Calculated properties

DFT (r2SCAN) gives Ir_Mn× in IrMnO4 (I4_1md) (supercell of 24 atoms) an average outward displacement of the defect's nearest neighbors of 0.052 Å and a max. displacement of host atoms of 0.066 Å.

DFT (r2SCAN) predicts that a neutral Pt vacancy (site 2 of 6) in W3Pt11 (Pm) (28-atom cell) has an average outward displacement of the defect's nearest neighbors of -0.071 Å and a max. displacement of host atoms of 0.181 Å.